Compound & Space group & Method & Heat of formation [eV per atom] & experiment \\
\hline
RbBrF6 & #225 & PBE0 & -1.42 & - \\
CaSiN2 & #152 & DFT-r2SCAN & -1.44 & - \\
Cs2Ag2BrCl5 & #107 & HSEsol & -1.14 & - \\
LiBS3 & Aea2 & DFT-r2SCAN & -0.68 & - \\
CsAlH2 & Cmcm & DFT-r2SCAN & -0.26 & - \\
LiMgRhPd & #216 & DFT-PBE & -0.38 & - \\
Mg38O38S3 & P2 & r²SCAN+rVV10 & -2.88 & - \\
TaOsBe2 & #225 & DFT-PBE & -0.10 & - \\
Pb2GeSiO6 & #31 & DFT-r2SCAN & -1.97 & - \\
AcOF & P4/nmm & DFT-r2SCAN & -4.13 & - \\
Ta3BN & #63 & r²SCAN+rVV10 & -0.97 & - \\
FeGe10 & #164 & DFT-r2SCAN & 0.15 & - \\
Na2PdF4 & #14 & DFT-r2SCAN & -2.33 & - \\
Cs2VF4 & #139 & r²SCAN+U & -3.02 & - \\
Cs4Pu3O11 & #12 & DFT-r2SCAN & -2.53 & - \\
Li3Co2RuO6 & #5 & r²SCAN+U & -1.66 & - \\
Ca2YTaO6 & P21/c & DFT-HSE06 & -3.29 & - \\
KBeSb & P63/mmc & r²SCAN+rVV10 & -0.36 & - \\
RuVO5 & #85 & r²SCAN+U & -1.67 & - \\
NaFeS2 & #64 & DFT-r2SCAN & -0.89 & - \\
coesite (SiO2) & C2/c & r²SCAN0 & -3.08 & formation enthalpy = -906 kJ/mol (coesite) \\
BaSr4S5 & #123 & r²SCANh & -2.47 & - \\
Cs2AuTaS4 & #5 & r²SCAN+rVV10 & -1.20 & - \\
Sc3Ga2Si & #63 & DFT-r2SCAN & -0.76 & - \\
Ti3Co2H2 & #139 & DFT-r2SCAN & -0.43 & - \\
CsGdSiO4 & #82 & DFT-r2SCAN & -3.03 & - \\
K3Br3F10 & #65 & DFT-PBE & -1.68 & - \\
NaCaBN2 & #63 & DFT-r2SCAN & -1.09 & - \\
RbNb3O2N4 & #71 & r²SCAN+rVV10 & -1.63 & - \\
RbB2F7 & Imm2 & r²SCAN0 & -3.22 & - \\
Na2PdTe2 & Immm & DFT-r2SCAN & -0.79 & - \\
NaAu2Si2 & I4/mmm & DFT-r2SCAN & -0.16 & - \\